DFT results

Task: estimate the PBEsol result for the band of the symmetric Al-C stretch of CH3 bonded to Al (mixed with the rock of CH3 bonded to Al; one mode per cell) at the reacting site after the step O-H* + AlMe3 → O-AlMe2* + CH4 on amorphous InGaZnO4 with 6.9 OH per nm² (1.2 nm² cell) (remark: such values missed their lab check in r2SCAN+rVV10; one small patch, and a learned potential made the glass; the product may have lower forms).
Answer: harmonic wavenumber 573 cm-1